Calculated properties

compound  case  theory  remark  result
α-cristobalite SiO2(101) with 4.9 Q3 silanols (single Si-OH) per nm²  reaction O-SiH(NMe2)2* + H → O-Si(NMe2)2* + H2 (hydrogen abstraction by a radical; following O-H* + SiH(NMe2)3 → O-SiH(NMe2)2* + HNMe2; the grafted Si is bonded to one O of the surface), 1.63 nm² cell  transition-state theory on RPBE//r2SCAN+rVV10  not checked against measurements  lg(r/s⁻¹) per free surface site, gas → TS, 1 Torr, 100 °C 5.7
Si(111) with a full layer of F, one on each top Si atom  etch step (*Si)3SiF + HF(g) → (*Si)2SiF2 + *SiH (HF breaking the Si-Si back bond), 1.15 nm² cell  transition-state theory on r2SCAN+rVV10  this method missed its lab check on barriers  log10 of the pseudo-first-order rate constant in s⁻¹ per free site, from the gas at 1 Torr and 25 °C -19.6; log10 of the pseudo-first-order rate constant in s⁻¹ per free site, from the gas at 1 Torr and 250 °C -9.9; log10 of the pseudo-first-order rate constant in s⁻¹ per free site, from the gas at 1 Torr and 600 °C -4.7; log10 of the rate coefficient in s⁻¹ for crossing the activation barrier from the adsorbed state, 25 °C -12.5
Si0.5Ge0.5(100)(2×1) with two F per dimer (one on each atom)  etch step (*Ge)(*Si)SiF2 + HF(g) → (*Ge)SiF3 + *SiH (HF breaking the Si-Si back bond; once the site has reacted with 1 F2), at the Si that starts bonded to F at 1.59, F at 1.59, Si at 2.34 and Ge at 2.38 Å, whose 2.34 Å bond breaks, 1.22 nm² cell  transition-state theory on HSE06-D3(BJ)//r2SCAN+rVV10  r2SCAN+rVV10 missed its lab check on barriers; one random arrangement of the alloy  common logarithm of the rate in s⁻¹ per empty site for crossing the barrier from the gas at 1 Torr and 25 °C -16.9; common logarithm of the rate in s⁻¹ per empty site for crossing the barrier from the gas at 1 Torr and 250 °C -8.7; common logarithm of the rate in s⁻¹ per empty site for crossing the barrier from the gas at 1 Torr and 600 °C -4.2; log₁₀[k(25 °C)/s⁻¹] for reaction from the adsorbed complex -12.8; log₁₀[k(250 °C)/s⁻¹] for reaction from the adsorbed complex -2.1; log₁₀[k(600 °C)/s⁻¹] for reaction from the adsorbed complex 3.6
Ge(100)-(2×1), OH + H on every dimer, non-alternating (all OH on the same side of the dimer row)  reaction O-H* + GaMe3 → O-GaMe2* + CH4 (first ligand exchange), 1.28 nm² cell  transition-state theory on HSE06-D3(BJ)//r2SCAN+rVV10  r2SCAN+rVV10 missed its lab check on barriers  lg(r/s⁻¹) per free surface site, gas → TS, 1 Torr, 200 °C 0.5; lg(r/s⁻¹) per free surface site, gas → TS, 1 Torr, 300 °C 0.4; lg(r/s⁻¹) per free surface site, gas → TS, 1 Torr, 400 °C 0.3; lg(k/s⁻¹), adsorbed state → TS, at 100 °C 0.4; lg(k/s⁻¹), adsorbed state → TS, at 200 °C 3.0; lg(k/s⁻¹), adsorbed state → TS, at 300 °C 4.7